First-principles data

Task: estimate the r2SCAN result for the silver gallium aluminum oxide Ag₂GaAlO₄ [Pmma] (remark: doubtful).
Answer: orientationally averaged effective hole mass (harmonic average) 1.501 m_e

Q: What does r2SCAN give for Al1 I1 O6 Ra1 [P312] (remark: doubtful)?
A: The orientationally averaged effective hole mass (harmonic average) is 2.467 m_e.

Task: estimate the r2SCAN result for the potassium cadmium arsenide K₄CdAs₂ [R3̄m] (pressurized to 2 GPa).
Answer: orientationally averaged effective hole mass (harmonic average) 2.082 m_e

Task: estimate the PBEsol result for ScAl3O6 [P-6m2].
Answer: orientationally averaged effective hole mass (harmonic average) 0.823 m_e, G_VRH 61.68 GPa, isotropic Young's modulus in the Voigt–Reuss–Hill (VRH) scheme 167.7 GPa, C11 299.3 GPa and C12 246.5 GPa

Task: estimate the r2SCAN result for KBa2SbO5 [Immm] (remark: doubtful).
Answer: orientationally averaged effective hole mass (harmonic average) 1.866 m_e

Task: estimate the PBEsol result for C1 Ga3 N3 Sn1 [Pm].
Answer: orientationally averaged effective hole mass (harmonic average) 0.340 m_e, G_VRH 96.59 GPa, isotropic Young's modulus in the Voigt–Reuss–Hill (VRH) scheme 242.9 GPa, ν (Hill average) 0.257 and empirically estimated Vickers hardness 14.59 GPa

Task: estimate the r2SCAN+D3(BJ) result for LuSbCl6 [C2].
Answer: orientationally averaged effective hole mass (harmonic average) 2.443 m_e

Task: estimate the r2SCAN result for the radium titanium oxide RaTiO₃ [Pm3̄m] (remark: doubtful: two programs disagree under PBEsol).
Answer: orientationally averaged effective hole mass (harmonic average) 0.580 m_e

Task: estimate the r2SCAN result for S1 Se1 Te1 Zn3 [Imm2].
Answer: orientationally averaged effective hole mass (harmonic average) 0.293 m_e

Task: estimate the rVV10 result for Be1 Br1 I3 Zn1 [P1] (remark: doubtful).
Answer: orientationally averaged effective hole mass (harmonic average) 1.088 m_e

Q: What does PBEsol give for K2MgGeS4 [I-42m] (remark: doubtful)?
A: The orientationally averaged effective hole mass (harmonic average) is 1.014 m_e.

Q: What does PBEsol+D3(BJ) give for NaLi2PBr6 [R-3]?
A: The orientationally averaged effective hole mass (harmonic average) is 2.028 m_e.

Q: What does PBEsol give for B4PAsSb2 [Amm2]?
A: The orientationally averaged effective hole mass (harmonic average) is 0.233 m_e, the G_VRH is 107.2 GPa, the isotropic Young's modulus in the Voigt–Reuss–Hill (VRH) scheme is 250.3 GPa, the ν (Hill average) is 0.168 and the empirically estimated Vickers hardness is 16.19 GPa.

Task: estimate the r2SCAN result for Bi1 La1 Li2 S1 Se3 [Pm].
Answer: orientationally averaged effective hole mass (harmonic average) 0.523 m_e, largest normal-mode wavenumber at the simulation cell's Brillouin-zone center 265.3 cm-1 and alloy formation enthalpy from the P2/m parent compounds Li₂LaBiSe₄ and Li₂LaBiS₄ -5.752 meV/atom

Task: estimate the EV93 result for Na2 O8 Pb1 Se2 [R3̄m].
Answer: orientationally averaged effective hole mass (harmonic average) 2.251 m_e

Task: estimate the r2SCAN result for the zinc aluminum bismuth oxide Zn₂AlBiO₆ [R3] (remark: doubtful).
Answer: orientationally averaged effective hole mass (harmonic average) 2.314 m_e

Task: estimate the OFR2 result for Al3 As2 In4 P5 [R3m].
Answer: orientationally averaged effective hole mass (harmonic average) 0.229 m_e

Task: estimate the EV93 result for the aluminum tin sulfide Al₂SnS [I4̄2d].
Answer: orientationally averaged effective hole mass (harmonic average) 1.347 m_e

Q: What does r2SCAN+D3(BJ) give for the cesium calcium magnesium fluoride Cs₂CaMgF₆ [Fm3̄m] (remark: doubtful)?
A: The orientationally averaged effective hole mass (harmonic average) is 1.965 m_e.

Q: What does r2SCAN+rVV10 give for Ag1 Cd1 Cu1 S4 Sn1 [I4̄]?
A: The orientationally averaged effective hole mass (harmonic average) is 0.243 m_e.

Task: estimate the PBEsol result for Rb3K3OTe2 [Fmm2].
Answer: orientationally averaged effective hole mass (harmonic average) 0.631 m_e, G_VRH 8.84 GPa, isotropic Young's modulus in the Voigt–Reuss–Hill (VRH) scheme 21.77 GPa, largest normal-mode wavenumber at the simulation cell's Brillouin-zone center 318.6 cm-1, alloy formation enthalpy from the Fm3̄m parent compounds Rb₆OTe₂ and K₆OTe₂ 3.241 meV/atom and ν (Hill average) 0.231

Task: estimate the HSEsol result for Al5 P3 Se3 [Pmm2].
Answer: orientationally averaged effective hole mass (harmonic average) 0.733 m_e, G_VRH 33.60 GPa, isotropic Young's modulus in the Voigt–Reuss–Hill (VRH) scheme 85.20 GPa, largest normal-mode wavenumber at the simulation cell's Brillouin-zone center 468.5 cm-1, ν (Hill average) 0.268 and isotropic aggregate VP 5.772 km s⁻¹

Q: What does WC give for the tin silicide SnSi₅ [I4̄m2]?
A: The orientationally averaged effective hole mass (harmonic average) is 0.185 m_e.

Task: estimate the r2SCAN result for the lead cadmium telluride Pb₃CdTe₄ [C2/m].
Answer: orientationally averaged effective hole mass (harmonic average) 0.165 m_e